crystal & symmetry & case & functional & remark & result \\
\hline
trigonal Hf3ZrSe8 & P-3m1 & atomically thin sheet, 2 monolayers & r2SCAN+rVV10 & - & theoretical smallest direct gap 0.669 eV \\
Hf2Au & I4/mmm & Zr substituting for Hf, under -0.75% of biaxial strain in the (001) plane, 1 in 18 & PW91 & - & density of states within about 0.4 eV of the Fermi level 0.497 states/eV per atom \\
ZrWC & P3m1 & neutral Zr-on-W antisite, 27-atom cell, from the pure elements & LAK & doubtful: it includes the strain energy of another functional's geometry & formation energy -0.45 eV \\
trigonal CdZnS2 & P3m1 & - & PBE0@PBE & - & theoretical widest gap near the Fermi level 3.285 eV; theoretical gap between filled and empty levels 3.285 eV \\